DFT results

formula  case  functional  remark  binding energy of the Ir 4f7/2 photoemission line (zero at the Fermi level, calibrated using one measured line) [eV]  binding energy offset of the iridium 4f7/2 photoemission peak from the substrate's own peak [eV]  initial-state term of ΔEB(Ir 4f7/2) relative to the substrate line [eV]  final-state contribution to the Ir 4f7/2 core-level shift relative to the substrate peak [eV]
(2×2)-O_fcc/Ir(111) at θ_O = 0.25  surface Ir atom (bonded to 9 Ir, and to Cl of the adsorbate; 1.2 Å below the adsorbate-free surface's top heavy atom) beside intact adsorbed AlMeCl2, adsorption density 0.98 nm⁻²  r2SCAN ΔSCF on r2SCAN+rVV10 geometries  its lab check passed, but had no case like this; at best metastable, as a reacted form is lower  60.44  -0.37  -0.42  0.05